Computed values

copper in Fm-3m, pair of substitutional Ni and S atoms on the Cu sublattice, cell with 108 lattice sites, actual separation 4.40 Å, nominal site separation 4.37 Å, 2 mutual host neighbours / PBEsol on rescaled r2SCAN geometries (remark: the same calculation in r2SCAN missed its lab check on indium's pairs in Cu and Ag) / binding energy (positive if they attract) 0.012 eV
amorphous In-Zn oxide (In:Zn = 2:1), O atom (bonded to 2 In and 2 Zn; 3.24 Å from the defect) at an O vacancy (charge 0; the missing O was bonded to 3 In; nearest metals In at 1.9 Å, In at 2.0 Å, In at 2.5 Å, Zn at 3.0 Å and Zn at 3.1 Å) / HSE06 on r2SCAN geometries (remark: such values missed their lab check; a learned potential made the glass) / quadrupole coupling C_Q of ¹⁷O -2.95 MHz
clean W(110), Ti atom (bonded to 4 Cl, and to 4 W of the surface) of intact adsorbed TiCl4, coverage = 0.88/nm2 / PBEsol ΔSCF on r2SCAN+rVV10 geometries (remark: its lab check passed, but had no case like this; its calibration, in a metal, may not carry over; at best metastable, as a reacted form is lower; less sure for a transition metal in a compound) / core-level Ti 2p3/2 binding energy (from the Fermi level, calibrated to one measured line) 454.40 eV
α-cristobalite SiO2(101) slab with 4.9 single Si–OH groups per square nanometer of surface, reaction O-Si(SiCl3)Cl2* + OH → O-Si(SiCl3)Cl(OH)* + Cl (ligand's substitution by a radical; following O-H* + Si2Cl6 → O-Si(SiCl3)Cl2* + HCl; the grafted Si is bonded to one O of the surface; SiCl3 = trichlorosilyl), calculated in a cell of 1.63 square nanometers / r2SCAN+rVV10 / length of the new Si-O bond in the product 1.62 Å
α-aluminium oxide in R-3c, carbon dopant on an aluminum site adjacent to a vacancy on the oxygen sublattice, total magnetic moment 0 μB for q = +3 and 1 μB for q = +2, metastable configuration at q = +3 / DD-r2SCAN (remark: one charge is never the lowest (negative U); such values missed their lab check) / emission width at 0 K (hole capture at charge +2) 0.98 eV
wurtzite aluminium nitride, cerium dopant on an aluminum site, uncharged, spin moment 1 μB per defect, 1e20 defects per cm³ / HSE06 (partly with r2SCAN force constants) + T-matrix and Boltzmann transport (remark: the same calculation in r2SCAN missed its lab check; leaves out scattering by the defect's spin or reorientation) / mean phonon-defect scattering rate (2 THz) 13 ns⁻¹ / mean phonon-defect scattering rate (3 THz) 810 ns⁻¹ / mean phonon-defect scattering rate (4 THz) 150 ns⁻¹ / mean phonon-defect scattering rate (6 THz) 90 ns⁻¹ / mean phonon-defect scattering rate (8 THz) 120 ns⁻¹ / mean phonon-defect scattering rate (12 THz) 100 ns⁻¹
Ta4N3 in I4/mmm, Ag on Ta's site, vacancy-ordered rock-salt structure, the lowest of the inequivalent sites / optB86b-vdW on r2SCAN geometries (remark: not checked against measurements) / solution energy (against bulk Ag and bulk Ta) 2.91 eV
Ni(CH2CHCH2)2* → Ni(CH2CHCH2)* + CH2CHCH2* on the Ni/Si-terminated NiSi(111) surface with 7.8 preadsorbed Ni atoms/nm², 1.16 nm² of surface per periodic cell / r2SCAN+rVV10//rev-vdW-DF2 (remark: the same calculation in rev-vdW-DF2 missed its lab check on clean surfaces' barriers; an adsorbed state may be short-lived; the barrier may be far too high, as the path may not begin at the reactant's lowest pose) / activation barrier from the adsorbed reactant 0.52 eV
monoclinic hafnium dioxide in P21/c, nitrogen dopant on an oxygen site adjacent to a strontium dopant on a hafnium site, charge +2, spin 1/2, on the O site with 3 Hf at a mean 2.08 Å, about C1 symmetry, nucleus: O with 1 N at 1.34 Å, 2 Hf at 2.14 to 2.36 Å and 1 Sr at 2.37 Å, 1.34 Å from the atom with the most spin / hybrid DFT (HSE06) / principal ¹⁷O hyperfine value (smallest in size) 9.80 MHz / principal ¹⁷O hyperfine value (middle in size) 12.2 MHz / principal ¹⁷O hyperfine value (largest in size) -65.8 MHz / core-polarization part of the isotropic ¹⁷O hyperfine coupling 18.7 MHz
In2O3 with an amorphous structure, metal atom (of those within 4 Å) whose 1s level changes most at interstitial H (charge +1) / r2SCAN ΔSCF (remark: not checked against measurements; a learned potential made the glass; some sites aren't minima in HSE06; some sites include a lasting rearrangement of the glass) / scatter (1σ) of the core-level In 3d binding-energy shift (over 29 sites where that is In) 0.24 eV
gaseous YEt2(NH2), name: amidodiethylyttrium / ωB97X-D3(BJ) / Hirshfeld charge on the Y atom 0.74 e / Hirshfeld charge on each ethyl ligand -0.22 e / Hirshfeld charge on the amido ligand -0.29 e
interstitial H in amorphous In-Ti oxide (In:Ti = 5:1), Fermi level at the conduction band minimum, against ½H2 / HSE06 (relaxed in HSE06) (remark: a learned potential made the glass; not checked against measurements; single trapped electrons weren't searched, and may be lower in hybrids) / standard deviation over samples of the formation energy at the most stable site (charge +1) 0.23 eV / standard deviation over samples of the formation energy at the most stable site (charge -1, counting only the hydride at -1) 0.16 eV